First-principles data

Within PBEsol+D3(BJ), BiSbSe3 (100) (space group No. 62) (film thickness 11.6 Å) (remark: doubtful: it includes the strain energy of another functional's geometry) is found to have a surface energy of 0.4 J/m².
Within PET-OMAD-S+D3(BJ) (machine-learned potential), c-sodium thioantimonate (001) (film thickness 17.8 Å) is found to have a surface energy of 0.5 J/m².
An atomically thin sheet of 2H-tungsten telluride (3-layer slab) was studied in vdW-DF-cx, where its CBM depth below vacuum equals 3.8 eV.
SnGeSSe (11-20) (space group No. 160) (film thickness 6.0 Å) was studied in DFT (PBE), where its ionization energy equals 4.8 eV.